{"compound": "Ni2AuIn (10-10)", "space_group": "P6mm, hexagonal", "system": "d_slab = 14.6 Å", "method": "HSEsol", "work function [eV]": 4.51}
{"compound": "ZrTi2PdNi3P4", "space_group": "Pm", "method": "r²SCAN", "density [g/cm³]": 6.319, "mean distance to the nearest neighbour [Å]": 2.334, "lattice constant a [Å]": 6.182, "lattice constant b [Å]": 3.640, "lattice constant c [Å]": 6.930, "β of the conventional cell [°]": 91.11}
{"compound": "Y3FeAg", "space_group": "P21/m", "system": "(010) surface, 3.8 Å film", "method": "SG4", "density of states within about 0.2 eV of the Fermi level [states/eV per atom]": 0.855}
{"compound": "Sc3Hf", "space_group": "Pmmn, orthorhombic", "method": "GGA-PBEsol", "formation energy [eV/atom]": 0.02}
{"compound": "CdHg2C3N6", "space_group": "C2/m, monoclinic", "method": "r²SCAN", "volume [Å³/atom]": 13.9}
{"compound": "YIrBi", "space_group": "P31m, trigonal", "system": "neutral native Y interstitial, 27-site supercell", "method": "r2SCAN+D3(BJ)", "density of states within about 0.4 eV of the Fermi level [states/eV per atom]": 0.396}
{"compound": "yttrium zirconate (Y2Zr2O7)", "space_group": "C2/m, monoclinic", "system": "N dopant on an O site (4-fold site), substitution level 1/21", "method": "HSE", "calculated widest gap near the Fermi level [eV]": 2.862, "calculated gap between filled and empty levels [eV]": 2.364, "net spin moment of the cell [μB]": 1, "largest spin moment on one atom [μB]": 0.704}
{"compound": "Mg4ZnCdO6", "space_group": "Pm, monoclinic", "method": "optPBE-vdW", "bulk modulus [GPa]": 149}
{"compound": "RhPd5 (101)", "space_group": "P4/mmm, tetragonal", "system": "d_slab = 10.6 Å", "method": "MS-B86bl", "remark": "doubtful", "density of states within about 0.2 eV of the Fermi level [states/eV per atom]": 1.955}
{"compound": "6H-BaFeO3", "space_group": "P63/mmc", "system": "K substituting for Ba (site 2 of 2), 1 in 6", "method": "r2SCAN+rVV10", "remark": "doubtful: it includes the strain energy of another functional's geometry", "substitution energy [eV]": 3.77}
{"compound": "MnCuGa", "space_group": "P-62m, hexagonal", "method": "r²SCAN", "net magnetic moment [μB/atom]": 1.22}
{"compound": "SrPd4Si2", "space_group": "P42/mnm", "system": "(001) surface, 9.4 Å film", "method": "r2SCAN+SOC", "remark": "doubtful", "density of states within about 0.2 eV of the Fermi level [states/eV per atom]": 0.596}
{"compound": "Cs2AuBr7", "space_group": "I4/mmm", "method": "HSE", "calculated smallest direct gap [eV]": 2.283}
{"compound": "teepleite (Na2H4BO4Cl)", "system": "I dopant on a Cl site, substitution level 1/4", "method": "HSE", "calculated widest gap near the Fermi level [eV]": 6.262, "calculated gap between filled and empty levels [eV]": 6.262}
{"compound": "Mg2GeO4", "space_group": "I41/amd", "method": "MS-B86bl", "calculated widest gap near the Fermi level [eV]": 3.748, "calculated gap between filled and empty levels [eV]": 3.748, "expt.": "Mg2GeO4 (spinel, Fd-3m): optical gap 5.1 eV (film, spectroscopic ellipsometry)"}
{"compound": "Ta2CN", "space_group": "P-6m2, hexagonal", "system": "S dopant on a C site, substitution level 1/8", "method": "GGA-PBEsol", "density of states within about 0.4 eV of the Fermi level [states/eV per atom]": 0.437}
{"compound": "BaCu3O4", "space_group": "Cmmm, orthorhombic", "system": "W dopant on a Cu site (site 1 of 2), substitution level 1/12", "method": "r²SCAN", "remark": "doubtful: the moment doesn't fit the electron count, so bands are partly filled on this k-mesh", "net spin moment of the cell [μB]": 3.176, "largest spin moment on one atom [μB]": 0.528}
{"compound": "C40 CrSi2", "space_group": "P6222", "system": "Cu substituting for Si, 1 in 18", "method": "N12-SX", "calculated gap between filled and empty levels [eV]": 0.000, "net spin moment of the cell [μB]": 3, "largest spin moment on one atom [μB]": 0.714}
{"compound": "ScAuIn (11-20)", "space_group": "P-6m2, hexagonal", "system": "d_slab = 11.6 Å", "method": "r²SCAN", "work function [eV]": 4.24}
{"compound": "gold(I) iodide (AuI)", "space_group": "Cmme, orthorhombic", "system": "Te dopant on an I site, substitution level 1/16", "method": "HSE06+D3(BJ)", "remark": "doubtful: it includes the strain energy of another functional's geometry", "substitution energy [eV]": 1.33}
{"compound": "CdHgZnS3", "space_group": "P21", "system": "Sn substituting for Hg, 1 in 6", "method": "BLYP", "remark": "doubtful: it includes the strain energy of another functional's geometry", "substitution energy [eV]": 0.33}
{"compound": "Na2CoSnO4", "space_group": "P2/m, monoclinic", "system": "N dopant on an O site (3-fold site), substitution level 1/16", "method": "r2SCAN+rVV10", "remark": "doubtful: it includes the strain energy of another functional's geometry", "substitution energy [eV]": 4.18}
{"compound": "Na4BeAlSi4O12Cl", "space_group": "I-4", "system": "neutral Si vacancy, 46-atom cell", "method": "SCAN0", "remark": "doubtful", "calculated widest gap near the Fermi level [eV]": 3.277}
{"compound": "La2Pd4Ga3Si", "space_group": "C222, orthorhombic", "method": "GGA-PBEsol", "density of states within about 0.4 eV of the Fermi level [states/eV per atom]": 0.599}